Calculated properties

At the WC level, a (11-20) slab of scandium indium nitride Sc3InN4 (R-3m) (8.0 Å film) shows an ionization potential of 3.4 eV.

At the PBEsol level, the (010) surface of Sn3Te2 (P21/m) (6.0 Å film) shows an ionization potential of 4.3 eV.

According to PBEsol, a freestanding sheet of gallium telluride GaTe has an ionization potential of 5.3 eV.

According to PBE, a (10-10) film of Sc2AlN3 (about 8 Å thick ({211} on the underlying cubic axes), with Ga for the outermost Sc) has an ionization potential of 5.3 eV.

According to PBE+D3(BJ), a freestanding sheet of Y2Bi2Se3Te3 (Cm) (2 layers) (remark: doubtful) has an ionization potential of 3.8 eV.

At the vdW-DF-cx level, a sheet of Ge2SeTe (P21/m) (2 layers) (remark: doubtful: the cells may differ in a second way, such as a distortion that only some of them made, so their differences needn't come from the stated change) shows an ionization potential of 4.3 eV.

According to r²SCAN+D3(BJ), the (110) surface of Na3Cl2Br (I4/mmm) (11.4 Å film) has an ionization potential of 6.8 eV.

At the PBEsol level, a (110) slab of antifluorite K2O (Fm-3m) (6.7 Å film) shows an ionization potential of 2.6 eV.

According to HSE06@PBE, the (11-20) surface of Zn2SSe (P3m1) (5.9 Å film) has an ionization potential of 6.8 eV.

According to revPBE+D3(BJ), a (110) slab of barium silver antimonide Ba2AgSb (Fm-3m) (14.8 Å film) has an ionization potential of 2.8 eV.

According to rSCAN, the (100) surface of BaHCl (P4/nmm) (6.6 Å film) has an ionization potential of 4.8 eV.

In experiments on ZnS (phase not stated), the ionisation energy is 7.5 eV (photothreshold). At the PBE level, a (10-10) slab of 4H-ZnS (6.7 Å film) shows an ionization potential of 5.9 eV.

At the LDA level, a (100) slab of strontium hafnium zirconium oxide Sr2HfZrO6 (I4/m) (11.5 Å film) shows an ionization potential of 6.0 eV.

At the PBE+rVV10L level, a sheet of 2H-WTe2 (P63/mmc) (4 layers) shows an ionization potential of 4.7 eV.

According to HSE03, a thin film exposing the (110) face of lithium iodide LiI (about 10 Å thick) has an ionization potential of 6.2 eV.

At the PBEsol level, a (010) slab of magnesium cadmium zinc oxide MgCdZnO3 (Cm) (10.0 Å film) shows an ionization potential of 5.7 eV.

At the PBE level, a (001) slab of GeSiO4 (P-42_1m) (11.2 Å film) shows an ionization potential of 6.4 eV.

At the LDA level, a freestanding sheet of Sn2PtS2Se4 (Cm) (2 layers) (remark: doubtful) shows an ionization potential of 5.9 eV.

At the PBEsol level, the (001) surface of Li2TiF6 (P42/mnm) (18.1 Å film) shows an ionization potential of 8.3 eV.

At the r²SCAN level, the (010) surface of SnGeO4 (Cmmm) (6.6 Å film) shows an ionization potential of 8.1 eV.

At the LDA level, a freestanding sheet of P2S3 (P-1) (1 layer) shows an ionization potential of 5.8 eV.

At the PBE level, the (11-20) surface of AlH3 (R-3c) (11.2 Å film) shows an ionization potential of 6.6 eV.

At the PBE level, a (100) slab of Ga2Al3AsSb4 (Imm2) (4.3 Å film) shows an ionization potential of 5.0 eV.

At the PBE level, a (11-20) slab of gallium aluminum arsenide GaAl4As5 (R3m) (4.1 Å film) shows an ionization potential of 5.5 eV.

According to PBE, a (110) slab of Rb2SiF6 (Fm-3m) (12.2 Å film) has an ionization potential of 8.0 eV.

At the PBEsol level, a freestanding sheet of Si4H (with F for the outermost H) shows an ionization potential of 6.4 eV.

According to HSE06@PBE, a neutral V_O center in a sheet of CaH2O2 (35-atom cell) (remark: doubtful) has an ionization potential of 5.4 eV.

At the PBEsol level, a (11-20) slab of gallium aluminum nitride GaAlN2 (P3m1) (4.7 Å film) shows an ionization potential of 5.5 eV.

According to r²SCAN+rVV10, a (0001) slab of scandium indium oxide ScInO3 (R-3) (4.7 Å film) has an ionization potential of 5.5 eV.

At the PBEsol level, a (100) slab of LiCoPO4 (I-4) (11.9 Å film) shows an ionization potential of 5.6 eV.

At the PBEsol level, a (11-20) slab of thallium vanadium carbide TlVC2 (R3m) (7.0 Å film) shows an ionization potential of 3.9 eV.

According to PBE, a freestanding sheet of hafnium sulfide HfS2 has an ionization potential of 6.4 eV.